Calculated properties

TASK on r2SCAN geometries gives InP (F-43m) with O on 1.56% of the P sites (3.1×10²⁰ cm⁻³) (periodic array of neutral dopants, at the undoped r2SCAN+rVV10 lattice, no spin-orbit coupling) (remark: not checked against measurements; its carriers are neither clearly free nor bound) a shift of the valence band edge on doping (aligned at the host's cores) of -0.028 eV, a spectral weight kept by the valence band edge of 96 %, a share of the valence band edge on O of 0.4 % and a spin splitting of the valence band edge (minority minus majority) of 0.005 eV.